Computed values

CeRuH₆ in R3̄m | r2SCAN shifted to the HSE06 gap | long-wavelength index of refraction 3.50 | ion-clamped dielectric constant 12.3 | refractive index at 589 nm 3.69 | long-wavelength birefringence 0.074 | optical birefringence at 589 nm 0.343 | direct absorption edge (α = 1 μm⁻¹) 1.62 eV
Rb₂SrCaBr₆ in P2₁/c | r2SCAN+rVV10 shifted to the HSE06 gap | long-wavelength index of refraction 1.70 | ion-clamped dielectric constant 2.90 | refractive index at 589 nm 1.73 | long-wavelength birefringence 0.005 | optical birefringence at 589 nm 0.005 | Abbe value 36
NaSr₂YSe₄ in P2/m | r2SCAN+rVV10 shifted to the HSE06 gap | long-wavelength index of refraction 2.29 | ion-clamped dielectric constant 5.26 | refractive index at 589 nm 2.44 | long-wavelength birefringence 0.076 | optical birefringence at 589 nm 0.104 | direct absorption edge (α = 1 μm⁻¹) 3.31 eV
Fr2NaCmBr6 in Fm-3m | r2SCAN+rVV10 shifted to the HSE06 gap | long-wavelength index of refraction 1.75 | ion-clamped dielectric constant 3.06 | refractive index at 589 nm 1.78 | Abbe value 40 | direct absorption edge (α = 1 μm⁻¹) 5.48 eV | theoretical energy difference ΔE (absorption onset minus band gap) 0.14 eV
C30H44N2O4 in P-1 | r2SCAN+rVV10 shifted to the HSE06 gap | long-wavelength index of refraction 1.81 | ion-clamped dielectric constant 3.29 | refractive index at 589 nm 1.97 | long-wavelength birefringence 0.570 | optical birefringence at 589 nm 0.897 | direct absorption edge (α = 1 μm⁻¹) 2.95 eV
type-I clathrate silicon in Pm3̄n | r2SCAN shifted to the HSE06 gap | long-wavelength index of refraction 3.06 | ion-clamped dielectric constant 9.38 | refractive index at 589 nm 3.42 | direct absorption edge (α = 1 μm⁻¹) 2.59 eV | theoretical energy difference ΔE (absorption onset minus band gap) 0.70 eV | direct absorption edge (α = 10 μm⁻¹) 3.12 eV; vs measured: Si (Fd-3m): refractive index 3.49 (median index), electronic permittivity 12 (rounded value)
NaSr₂InBr₆ in R3 | r2SCAN+rVV10 shifted to the HSE06 gap | long-wavelength index of refraction 1.81 | ion-clamped dielectric constant 3.28 | refractive index at 589 nm 1.86 | long-wavelength birefringence 0.021 | optical birefringence at 589 nm 0.021 | Abbe value 21
YFeGe₂O₇ in C2/m | r2SCAN+U shifted to the HSE06 gap | long-wavelength index of refraction 1.88 | ion-clamped dielectric constant 3.53 | refractive index at 589 nm 1.92 | long-wavelength birefringence 0.050 | optical birefringence at 589 nm 0.057 | Abbe value 31